First-principles data

crystal  case  functional  remark  result
freestanding (110)-oriented tetragonal HfO2 (P42/nmc) thin film with a thickness of 6 cation layers  indexed on a 3.6 × 3.6 × 5.2 Å cell, with 1 NH3 taken up on each face per 26 Å² cell  one-shot HSE06 on r²SCAN+rVV10 orbitals and geometries  not checked against measurements; the film left that phase as it relaxed, and what it became depends on the search; the bare film was held to its symmetry  total-energy change on adsorption per NH3 added to the pristine slab (negative if stabilizing) -2.508 eV
amorphous In-Ga-Zn oxide (In:Ga:Zn = 1:1:2)  O atom (bonded to 1 In, 2 Ga and 1 Zn; 3.11 Å from the defect) at interstitial H (charge -1; as H on metal; nearest metals Zn at 1.7 Å, Zn at 1.7 Å, Ga at 2.5 Å, Zn at 3.0 Å and Ga at 3.2 Å)  LAK on r²SCAN geometries  such values missed their lab check; a learned potential made the glass; usually not the lowest form at this charge  ¹⁷O quadrupole coupling C_Q (eQV_zz/h) 2.89 MHz
aqueous-phase reaction between CH3C(O)OOH and GeF3(SnH3) forming CH3COOH and GeF3(OSnH3)  undissociated molecules at 1 mol/L in pure water, no explicit solvent  ωB97M-V/C-PCM//B3LYP-D4  checked against only a few measurements  ΔG_rxn at 25 °C -327.1 kJ/mol
gaseous HfF4(C2H4)  name: (ethylene)tetrafluorohafnium  binary-encounter-Bethe (BEB) theory on Hartree-Fock orbitals with an ωB97M-V threshold  not checked against measurements; Hartree-Fock's electronic state may differ from DFT's  total electron-impact ionization cross section Q_ion(100 eV) 11.2 Å²; total electron-impact ionization cross section Q_ion(200 eV) 10.0 Å²; total electron-impact ionization cross section Q_ion(500 eV) 6.48 Å²; total electron-impact ionization cross section Q_ion(1000 eV) 4.09 Å²